## ZrCl4 adsorbed on fluorinated monoclinic HfO2(001), with 7.6 bridging F per nm², coverage 0.95 per nm², intact
r²SCAN+rVV10 results
remark: one of several forms of this termination; the surface is metastable, as it has a lower form
shortest bond from adsorbate Cl to surface Hf: 2.62 Å
shortest bond from adsorbate Zr to surface F: 2.51 Å
shortest bond from adsorbate Zr to surface O: 2.08 Å
largest change in Zr-Cl bond length on adsorption: 0.210 Å